Computed values

underdense amorphous InGaZnO₄ of density 5.53 g/cm³, Ga atom (bonded to 4 O; 3.51 Å from the defect) at an O vacancy holding one H (charge -1; as H on metal; the missing O was bonded to 1 Ga and 2 Zn; nearest metals Ga at 1.8 Å, Zn at 2.1 Å, Zn at 2.6 Å, In at 2.9 Å and Ga at 3.1 Å)
functional: HSE06 on r2SCAN geometries
remark: such values missed their lab check; a learned potential made the glass; the structure isn't a minimum in HSE06; it may ionize in a larger cell; metals trap two of the electrons, and in HSE06 such forms are almost never as stable as charge +1; includes a lasting rearrangement of the glass
quadrupole interaction constant C_Q of the ⁷¹Ga nucleus: -21.3 MHz